According to HSE06 ΔSCF on r²SCAN+rVV10 geometries, a C atom (in a molecule with no bond to the surface; bonded to 2 O and C) of intact adsorbed tBuCOOH on amorphous SiO2 with 4.1 OH per nm² (coverage 0.69 per nm²) (remark: its lab check passed, but had no case like this; one small patch, and a learned potential made the glass; the surface is metastable, as it has a lower form; less sure, as electrons probably drifted into a level that the hole pulls down) has a BE(C 1s) relative to E_vac of the surface prior to adsorption (single-line experimental calibration) of 294.99 eV.

At the r²SCAN ΔSCF on r²SCAN+rVV10 geometries level, a C atom (bonded to O and Mo, and to Si of the surface) of intact adsorbed Mo(CO)6 on bare Si(100), with buckled dimers (p(2×2)) (coverage 0.85 per nm²) (remark: its lab check passed, but had no case like this; at best metastable, as a reacted form is lower; less sure, as electrons probably drifted into a level that the hole pulls down) shows a BE(C 1s) relative to E_vac of the surface prior to adsorption (single-line experimental calibration) of 290.45 eV.